Calculations on an O atom (bonded to 1 In and 2 Ga; 2.50 Å from the defect) at an O vacancy (charge 0; the missing O was bonded to 1 In and 2 Ga; nearest metals Ga at 1.9 Å, In at 2.2 Å, Ga at 3.0 Å, In at 3.0 Å and Zn at 3.5 Å) in glassy InGaZnO4 with r2SCAN meta-GGA (remark: such values missed their lab check; a learned potential made the glass; includes a lasting rearrangement of the glass) yield a quadrupole coupling C_Q of ¹⁷O of 5.02 MHz and a field-gradient asymmetry η of 0.20. With transition-state theory on rev-vdW-DF2//r2SCAN+rVV10, we obtain for MoOCl4 adsorbed on a full inhibitor layer of aniline (bound by aniline → C6H6N* + ½ H2; 2.0 per nm²), less one molecule per cell, on bare W(110) (1.48 nm² cell) (remark: not checked against measurements; with estimated vibrations) a Arrhenius activation energy of molecular desorption (400 °C) of 6.05 eV, a log10 of the rate constant of molecular desorption in s⁻¹ (250 °C) of -40.4, a log10 of the rate constant of molecular desorption in s⁻¹ (400 °C) of -27.3 and a log10 of the rate constant of molecular desorption in s⁻¹ (550 °C) of -19.1. With r2SCAN+rVV10, we obtain for the reaction Si-CH3 + HCl → Si-Cl + CH4 of one molecule with one Si-CH3 bond in hydrogenated amorphous silicon carbonitride (SiCN:H) with 39% H (modelled as Si36N22C28H54) (at one 1.87 Å bond picked for a low transition state and for a low product, with the attacked Si bonded to 2 N and 2 C, and the leaving C to 3 H and 1 Si at angles of 110°, 111° and 113° to the bond, before the molecule comes) (remark: the glass is a bond-switching model) a Bader charge of the attacked Si of 2.95 e and a Bader charge of the leaving C of -0.74 e. Calculations on the first transition state in the aqueous cleavage of the Ga-P bond of Ga(OH)2(H2O)-PH2 (a cluster model of GaP) by acid hydrolysis with H3O⁺ (4 further explicit waters, etchant at 1 mol/L, hydrolysis; at this point: H transfer) with B3LYP-D4/C-PCM yield a Ga-P distance (bond to the leaving group) of 2.353 Å and a magnitude of the imaginary frequency of 1110 cm-1. With a collision-limit estimate on CCSD(T)//PBE0-D3(BJ), we obtain for the gas-phase reaction TeCl(SMe) → TeCl + SMe (remark: not checked against measurements; spin-orbit coupling is treated only roughly) a log10 of an upper bound on the high-pressure rate constant in s⁻¹ (200 °C) of -6.3, a log10 of an upper bound on the high-pressure rate constant in s⁻¹ (300 °C) of -2.2 and a log10 of an upper bound on the high-pressure rate constant in s⁻¹ (400 °C) of 0.7. Calculations on Cu2Cd Laves phase (space group P63/mmc) (r2SCAN structure) with HSE06 hybrid DFT yield a mean Fermi velocity of 11.6 ×10⁵ m/s. With r2SCAN+rVV10, we obtain for Ga-doped polar orthorhombic Hf0.5Zr0.5O2 (Pca2₁) with Ga on 6.25% of cation sites and charge-compensating vacancies on 1.56% of O sites (stress-free, one quasi-random Hf15Zr15Ga2O63 cell) a volume per cation site of 33.34 Å³ and a mean polar displacement of the anions from their fluorite sites of 0.246 Å. Calculations on SiF2_ads on iridium (211) with detailed balance with unit sticking on RPBE//rev-vdW-DF2 (remark: the same calculation in rev-vdW-DF2 missed its lab check on binding energies) yield a log10 of the desorption rate constant in s⁻¹ (200 °C) of -12.8, a log10 of the desorption rate constant in s⁻¹ (300 °C) of -7.6 and a log10 of the desorption rate constant in s⁻¹ (400 °C) of -4.1. With r2SCAN+rVV10, we obtain for B_Te in free-standing monolayer 2H-MoTe2 (remark: such values missed their lab check) a transition level above valence band (+1/0) of -0.14 eV, a transition level below conduction band (+1/0) of 1.32 eV, a transition level relative to the vacuum level (+1/0) of -5.22 eV, a transition level above valence band (0/-1) of 0.51 eV, a transition level below conduction band (0/-1) of 0.67 eV and a transition level relative to the vacuum level (0/-1) of -4.57 eV. Calculations on the gas-phase dissociative electron attachment e⁻ + RuCp(allyl) → Ru(allyl)⁻ + Cp with r2SCAN-D4//ωB97X-D3(BJ) (remark: not checked against measurements; a ground state's spin is unsure; lacks the spin-orbit correction) yield a thermochemical threshold energy at 0 K of 3.83 eV. Calculations on wurtzite-type GaN with calcium substituted on 33.3% and niobium on 16.7% of the cation sites (stress-free, one quasi-random Ga24Ca16Nb8N48 cell) with r2SCAN+rVV10 yield a mean Born effective charge of N (perpendicular to c) of -2.82 e and a mean Born effective charge of N (along c) of -2.84 e. Calculations on the splitting of a free GeOBr molecule into neutral GeO and Br fragments with B2GP-PLYP-D3(BJ)//ωB97X-D3(BJ) (remark: not checked against measurements) yield a bond dissociation energy at 0 K of 0.65 eV. Calculations on the gas-phase ion-pair formation e⁻ + GaMeBr → GaBr⁻ + CH3⁺ + e⁻ with B2GP-PLYP-D3(BJ)//ωB97X-D3(BJ) (remark: not checked against measurements) yield a thermochemical threshold energy at 0 K of 10.34 eV. With r2SCAN meta-GGA, we obtain for an In atom (bonded to 6 O; 3.21 Å from the defect) at interstitial H (charge +1; as a hydroxyl; nearest metals In at 2.7 Å, In at 2.8 Å, In at 2.8 Å, In at 3.0 Å and In at 3.0 Å) in amorphous In-Ga mixed oxide with a molar In-to-Ga ratio of 3:1 (remark: such values missed their lab check, which had only other elements; a learned potential made the glass; includes a lasting rearrangement of the glass) a quadrupole coupling C_Q of ¹¹⁵In of 234 MHz and a field-gradient asymmetry η of 0.86. Calculations on a K dopant on a Ga site (KGa) in GaN (net spin 0 μB at charge +2 and 1 μB at charge +1) with DD-r2SCAN (remark: the spin is unsure; may be a broken-symmetry spin state; such values missed their lab check) yield an emission width at 0 K (electron capture at charge +2) of 0.36 eV. Calculations on PtCl2(CO)2 adsorbed on Si-terminated PtSi(011) (axes b < a < c) with r2SCAN+rVV10//rev-vdW-DF2 (remark: the same calculation in rev-vdW-DF2 missed its lab check on binding energies; a pose with a barely broken bond is lower; some starts fell apart, so it may be short-lived) yield a harmonic free energy of adsorption at 10 Pa (200 °C) of -0.76 eV, a harmonic free energy of adsorption at 10 Pa (300 °C) of -0.49 eV and a harmonic free energy of adsorption at 10 Pa (400 °C) of -0.23 eV. Calculations on dissociative electron attachment to gas-phase RuF2Cl2 yielding RuFCl2⁻ + F with r2SCAN-D4//ωB97X-D3(BJ) (remark: not checked against measurements; a ground state's spin is unsure) yield a thermochemical threshold energy at 0 K of 0.27 eV. With RPBE, we obtain for the jump of one solute Mn atom into a neighboring Rh vacancy in Rh (space group Fm-3m) (2.69 Å jump with fractional vector 0, 0.5, 0.5) (remark: not checked against measurements) an energy barrier of 0.94 eV. Calculations on a Zn atom (bonded to 6 O; to 5 O without the defect; 3.92 Å from the defect) at interstitial H (charge +1; as a hydroxyl; nearest metals Ga at 2.2 Å, Ga at 2.5 Å, Ga at 2.7 Å, In at 2.8 Å and Ga at 3.3 Å) in amorphous In-Ga-Zn oxide (In:Ga:Zn = 2:2:1) with HSE06 on r2SCAN geometries (remark: such values missed their lab check; a learned potential made the glass) yield a quadrupole coupling C_Q of ⁶⁷Zn of -24.1 MHz. Calculations on dissociative electron attachment to gas-phase TaF3(OH) yielding TaF2(OH)⁻ + F with r2SCAN-D4//ωB97X-D3(BJ) (remark: not checked against measurements) yield a thermochemical threshold energy at 0 K of 5.47 eV. Calculations on the reaction RuO4 → RuO3* + O* at a full inhibitor layer of methanesulfonic acid (bound by MeSO3H → CH3SO3* + ½ H2; 5.7 per nm²), less one molecule per cell, on clean Ru(0001) (1.57 nm² cell) with rev-vdW-DF2//r2SCAN+rVV10 (remark: not checked against measurements; its electronic state is in doubt; the inhibitors move aside, over an unknown barrier) yield a reaction energy (from the separated reactants to the adsorbed products) of -2.64 eV. With rev-vdW-DF2 with HSE06 band edges, we obtain for a Gd dopant on a Zr site (GdZr) in monoclinic ZrO2 (space group P21/c, no. 14) (with the pure elements as reservoirs) (remark: the guest's 4f shell is frozen; not checked against measurements) a formation energy with Fermi level in mid gap of 1.20 eV and a most stable charge with Fermi level in mid gap of -1 e. Calculations on substitutional Cl at the Mo site 0.6 Å below the Si-terminated Mo3Si(110) surface (Cl relaxes off the site) with rev-vdW-DF2 (remark: metastable, as the impurity lies lower away from the site) yield a height of Cl above the clean surface's top atoms of 0.53 Å, a displacement of Cl from the lattice site of 1.93 Å, a distance from Cl to the nearest Mo of 2.60 Å, a distance from Cl to the nearest Si of 2.76 Å, a Bader charge of Cl of -0.56 e and a largest displacement of a host atom of 0.14 Å. Calculations on single Cu adatom on a free-standing pristine 1T-HfSe2 monolayer with RPBE on r2SCAN+rVV10 geometries (remark: not checked against measurements; may not be converged) yield a barrier to pass through the sheet from where it lands of 1.90 eV. With r2SCAN+rVV10//rev-vdW-DF2, we obtain for RuCl2(CO)3 adsorbed on the (100) facet of RuAl with Al as the terminating layer (remark: the same calculation in rev-vdW-DF2 missed its lab check on binding energies; some starts fell apart, so it may be short-lived) a harmonic free energy of adsorption at 10 Pa (200 °C) of -3.17 eV, a harmonic free energy of adsorption at 10 Pa (300 °C) of -2.89 eV and a harmonic free energy of adsorption at 10 Pa (400 °C) of -2.61 eV. With optB88-vdW//rev-vdW-DF2, we obtain for the reaction Al(CH3)2Cl* + RhF6* → Al(CH3)2ClF* + RhF5* on Al/Rh-terminated RhAl(110) (remark: this method puts whole depositions too far uphill) a reaction energy (each species adsorbed separately) of -3.96 eV. Calculations on an ordered alloy with iron at a site fraction x = 1/8 on the aluminum sublattice of AlN (space group P63mc, no. 186) (wurtzite structure, neutral Al7FeN8 cell of symmetry P3m1, in tension along [0001], other stresses relaxed) with r2SCAN meta-GGA yield a magnetic moment (per 16-atom cell, at 12.5% tensile strain) of 5 μB, a magnetic moment (per 16-atom cell, at 15% tensile strain) of 5 μB and a magnetic moment (per 16-atom cell, at 17.5% tensile strain) of 5 μB. Calculations on Ti at the Σ19 (116)[1-10] symmetric tilt grain boundary in bcc Mo (substituting for Mo 3.3 Å from the boundary plane, one solute atom per 0.61 nm²) with r2SCAN meta-GGA (remark: this method missed its lab check) yield a segregation energy from a substitutional site in bulk Mo (negative if bound) of 0.08 eV. Calculations on the reaction [C5H4N]* + Hf(OtBu)4 → OtBu* + [C5H4N]Hf(OtBu)3* (Hf(OtBu)4 = tetrakis(tert-butoxo)hafnium) at a full inhibitor layer of pyridine (bound by pyridine → C5H4N* + ½ H2; 4.7 per nm²), less one molecule per cell, on clean Cu(111) (1.48 nm² cell, gas at 10 Pa) with transition-state theory on optB88-vdW//r2SCAN+rVV10 (remark: not checked against measurements; a surface atom is drawn up, over an unknown barrier; from a constrained structure, not a true saddle; with estimated vibrations) yield a log10 of the rate constant of the reaction from the adsorbed state in s⁻¹ (250 °C) of -14.2. Calculations on a perovskite SrTiO3/BaZrO3 (001) superlattice (1 and 1 cation planes in turn, stress-free, space group Pc, pseudocubic axes a ≤ b) with PBEsol on r2SCAN+rVV10 geometries (remark: this method missed its lab check) yield an optical permittivity along a of 5.12, an optical permittivity along b of 5.12 and an optical permittivity along c of 5.37. With r2SCAN meta-GGA, we obtain for Mo in an interstitial position (Mo_{i}) in Ti2AlC (space group P63/mmc, no. 194) a magnetic moment of Mo of 0.0 μB, a relaxation volume of 11.2 Å³, a shortest Mo-Al distance of 2.43 Å and a shortest Mo-Ti distance of 2.61 Å. Calculations on aqueous-phase scission of the silicon–oxygen bond in Si(OSiH3)3-OSiH3 (a molecular model for SiO2) by the HF2⁻ ion (3 further explicit waters, etchant at 1 mol/L, associative path) with ωB97M-V/SMD//B3LYP-D4 (remark: this method missed its lab check; the vibrations don't confirm a saddle) yield an electronic energy of the second transition state relative to the separated reactants (H transfer) of -34.3 kJ/mol.